{"compound": "monoclinic nickel palladium indium telluride (NiPd6InTe)", "space_group": "#12", "method": "r2SCAN meta-GGA", "ΔH_f [eV per atom]": -0.32}
{"compound": "monoclinic silver tin arsenide (Ag3Sn6As)", "space_group": "#6", "method": "r2SCAN meta-GGA", "ρ_calc [g/cm3]": 6.48, "energy relative to the most stable decomposition products [meV atom⁻¹]": 47, "atomisation energy per atom [eV per atom]": 3.07, "Fermi-level density of states [per eV per atom]": 0.13}
{"compound": "orthorhombic vanadium palladium antimonide (V3PdSb4)", "space_group": "#63", "method": "r2SCAN meta-GGA", "ρ_calc [g/cm3]": 7.43, "energy relative to the most stable decomposition products [meV atom⁻¹]": 22, "atomisation energy per atom [eV per atom]": 3.83, "Fermi-level density of states [per eV per atom]": 0.11}
{"compound": "monoclinic sodium cadmium zirconium oxide (Na2CdZrO4)", "space_group": "#13", "method": "HSE06 hybrid DFT", "ΔH_f [eV per atom]": -2.23}
{"compound": "monoclinic copper cobalt iron oxide (CuCo2FeO5)", "space_group": "#8", "method": "r2SCAN+U", "net spin moment [Bohr magnetons per atom]": 0.00}
{"compound": "hexagonal Mn5Si3", "space_group": "P63/mcm", "lab value": "formation enthalpy -200.83 kJ/mol, or -0.26019 eV/atom (298 K)", "method": "r2SCAN meta-GGA", "ΔH_f [eV per atom]": -0.38}
{"compound": "trigonal chromium diselenide (CrSe2)", "space_group": "#164", "system": "(0001) face", "method": "r2SCAN+rVV10", "surface energy [J/m2]": 0.27}
{"compound": "monoclinic zirconium molybdenum nitride (Zr3MoN5)", "space_group": "#12", "method": "r2SCAN meta-GGA", "calculated bandgap energy [eV]": 0.00}
{"compound": "monoclinic copper carbide (Cu2C)", "space_group": "#11", "method": "r2SCAN meta-GGA", "cell volume per atom [Å^3/atom]": 11.8}
{"compound": "HfNiAs2", "space_group": "P-6m2", "method": "r2SCAN+rVV10", "ΔH_f [eV per atom]": -0.73}
{"compound": "pyrochlore aluminium fluoride", "method": "r2SCAN meta-GGA", "G-modulus [GPa]": 62, "E [GPa]": 149}
{"compound": "OsTe2Cl12", "space_group": "P-1", "method": "r2SCAN+rVV10", "G-modulus [GPa]": 6, "E [GPa]": 17}
{"compound": "MgPdC", "space_group": "P3", "method": "r2SCAN meta-GGA", "cell volume per atom [Å^3/atom]": 13.5}
{"compound": "orthorhombic strontium titanium oxide (SrTiO)", "space_group": "#51", "method": "r2SCAN meta-GGA", "cell volume per atom [Å^3/atom]": 17.4}
{"compound": "monoclinic lanthanum copper silicide (LaCu5Si)", "space_group": "#14", "method": "r2SCAN meta-GGA", "ΔH_f [eV per atom]": -0.21}
{"compound": "triclinic copper ruthenium oxide (Cu3RuO5)", "space_group": "#2", "method": "r2SCAN meta-GGA", "ρ_calc [g/cm3]": 6.33, "energy relative to the most stable decomposition products [meV atom⁻¹]": 147, "atomisation energy per atom [eV per atom]": 4.34, "Fermi-level density of states [per eV per atom]": 0.31}